Simulation summary

Task: estimate the GGA-PBE result for SiC7 (P-43m).
Answer: theoretical energy gap 2.65 eV

Q: What does GGA-PBEsol give for InS (Pnma)?
A: The electronic DOS in a window of about ±0.2 eV centered on the Fermi energy is 0.224 states/eV per atom and the structural energy difference relative to the Pnnm form is 96.68 meV per atom.

Q: What does GGA-PBE give for Cd$_{2}$MgSeTe$_{2}$ (P3m1, no. 156)?
A: The volume is 33.3 Å^3/atom.

Task: estimate the PET-MAD-S 1.6 (machine-learned potential) result for Al$_{2}$Zr$_{4}$CN (P-3m1, no. 164).
Answer: volume 16.9 Å^3/atom

Task: estimate the HSE06@PBE result for Ba2LaSbO6 (R-3).
Answer: theoretical minimum direct band gap 6.041 eV

Task: estimate the GGA-PBEsol result for HfWC2 (P4/mmm).
Answer: theoretical energy gap 0.00 eV

Task: estimate the GGA-PBEsol result for Al$_{5}$CuNi$_{3}$Rh (P4mm, no. 99).
Answer: volume 12.3 Å^3/atom

Q: What does GGA-PBEsol give for Al$_{3}$PdNiNd (P6$_{3}$/mmc, no. 194) ((0001)-plane biaxial strain: -1.5%, cell clamped out of plane)?
A: The mean NN distance is 2.628 Å, the minimum distance from Ni to its nearest neighbors is 2.545 Å and the d$_{max}$ from Ni to its first coordination shell is 2.545 Å.

Q: What does GGA-PBE give for BiTi$_{3}$ (P6$_{3}$/mmc, no. 194) (ε$_{biax}$ = +1% in the (0001) plane)?
A: The volume is 19.1 Å^3/atom.

Task: estimate the DFT-LDA result for Pb$_{3}$Eu (Pm-3m, no. 221) (remark: not the ground state).
Answer: theoretical energy gap 0.00 eV

Task: estimate the GGA-PBEsol result for HfZrH4 (P4/mmm) (remark: doubtful: the cells may differ in a second way, such as a distortion that only some of them made, so their differences needn't come from the stated change).
Answer: electronic DOS in a window of about ±0.4 eV centered on the Fermi energy 0.229 states/eV per atom and ΔE vs. R-3m order -6.567 meV per atom

Q: What does PET-OMat-S (machine-learned potential) give for MnCrTe$_{2}$ (Pnnm, no. 58) (ε$_{biax}$ = +0.75% in the (001) plane)?
A: The volume is 23.4 Å^3/atom.